PET-OMAD-S (machine-learned potential) gives MgCd2Se3 (Cmc2_1, No. 36) (-2% isotropic strain within the (001) plane) an E_strain of 5.369 meV per atom and an average in-plane stress (tensile positive) of -1.571 GPa. optB88-vdW gives ordered Mg0.5Zn0.5O (P4/mmm, No. 123) (under uniaxial strain of +3% in the [110] direction, other dimensions fixed) an E_strain of 7.529 meV per atom and a uniaxial stress σ (positive in tension) of 7.407 GPa. DFT (PBEsol) gives monocalcium aluminate (P2_1/m, No. 11) (+1.2% uniaxial deformation along [100]) an E_strain of 1.749 meV per atom and a uniaxial stress σ (positive in tension) of 4.492 GPa. DFT (PBEsol) predicts that BaCaBeSb2 (Cmc2_1, No. 36) (+1.6% isotropic strain within the (100) plane) has an E_strain of 3.207 meV per atom and an average in-plane stress (tensile positive) of 1.094 GPa. DFT (PBEsol) predicts that ordered In0.6Ga0.4P0.8Sb0.2 (R3m, No. 160) (-0.8% isotropic strain within the (0001) plane) has an E_strain of 1.320 meV per atom and an average in-plane stress (tensile positive) of -1.078 GPa. rev-vdW-DF2 gives tungstenite (tungsten disulfide) (P6_3/mmc, No. 194) (+2% uniaxial deformation along [11-20]) an E_strain of 4.715 meV per atom and a uniaxial stress σ (positive in tension) of 4.223 GPa. r2SCAN meta-GGA gives Rb2SeBr4 (I4/mmm, No. 139) (-1% isotropic strain within the (110) plane) an E_strain of 0.480 meV per atom and an average in-plane stress (tensile positive) of -0.203 GPa. r2SCAN meta-GGA predicts that Sr2Sb2O2S3 (C2/m, No. 12) (+1.2% isotropic strain within the (001) plane) has an E_strain of 2.123 meV per atom and an average in-plane stress (tensile positive) of 1.260 GPa. SevenNet-l3i5+D3(BJ) (machine-learned potential) gives Sr2ScO3Cl (P4/nmm, No. 129) (under uniaxial strain of +3% in the [110] direction, other dimensions fixed) an E_strain of 7.611 meV per atom and a uniaxial stress σ (positive in tension) of 4.724 GPa. r2SCAN meta-GGA gives ordered PbCdS0.5Se1.5 (Pm, No. 6) (strained +1.2% in shear between [001] and [010]) an E_strain of 0.252 meV per atom and a τ of 0.265 GPa. r2SCAN meta-GGA gives Cs2Bi2O5 (P1, No. 1) (-1.5% uniaxial deformation along [100]) an E_strain of 1.238 meV per atom and a uniaxial stress σ (positive in tension) of -1.145 GPa. r2SCAN meta-GGA gives RbNaTeCl6 (P312, No. 149) (-3.6% uniaxial deformation along [1-100]) an E_strain of 1.264 meV per atom and a uniaxial stress σ (positive in tension) of -0.334 GPa. HSE06 hybrid DFT predicts that MgAlIn2 (I-4m2, No. 119) (+3% isotropic strain within the (001) plane) (remark: doubtful) has an E_strain of 12.30 meV per atom. vdW-DF3-opt2 predicts that hexagonal boron nitride (strained +4.5% in shear between [1-100] and [0001]) has an E_strain of 0.325 meV per atom and a τ of 0.259 GPa. rMS-RPBEl gives Sc3AlN4 (Pm-3m) (+4.5% biaxial strain in the (001) plane, other dimensions held) an E_strain of 57.82 meV per atom and an average in-plane stress (tensile positive) of 16.87 GPa. DFT (PBEsol) gives Ca2SF2 (P-3m1, No. 164) (strained +4.5% in shear between [0001] and [1-100]) an E_strain of 5.269 meV per atom and a τ of 2.203 GPa. r2SCAN+rVV10 predicts that Sn2Pb2S2TeSe (Pm) (+2.4% uniaxial strain along [100]) has an E_strain of 1.159 meV per atom and a uniaxial stress σ (positive in tension) of 0.535 GPa. MACE-MPA-0 (machine-learned potential) gives barium titanate (Amm2, No. 38) (strained +1.5% in shear between [010] and [001]) an E_strain of 0.157 meV per atom and a τ of 0.254 GPa. MS0 predicts that Sc3As2S (Immm) (-2% biaxial strain in the (100) plane) has an E_strain of 11.51 meV per atom and an average in-plane stress (tensile positive) of -4.226 GPa. DFT (PBEsol) predicts that ordered Al1.5Ga0.5SbBi (Fmm2, No. 42) (-2% uniaxial deformation along [010]) has an E_strain of 2.764 meV per atom and a uniaxial stress σ (positive in tension) of -1.469 GPa. PET-OMat-S (machine-learned potential) gives wurtzite CdTe (P63mc) (+3% shear strain between [11-20] and [1-100]) an E_strain of 1.225 meV per atom and a τ of 0.358 GPa. PET-MAD-S 1.6 (machine-learned potential) predicts that K3AlP2 (Ibam, No. 72) (+1.6% isotropic strain within the (001) plane) has an E_strain of 2.101 meV per atom and an average in-plane stress (tensile positive) of 0.692 GPa. PET-OMat-S+D3(BJ) (machine-learned potential) gives quartz (silica) (P3_221, No. 154) (+1% uniaxial deformation along [0001]) an E_strain of 0.392 meV per atom and a uniaxial stress σ (positive in tension) of 0.994 GPa. rigid-ion Morse (force field) predicts that ordered Ba0.8Sr0.2O (I4/m, No. 87) (strained +1.12% in shear between [110] and [001]) has an E_strain of 0.148 meV per atom and a τ of 0.209 GPa.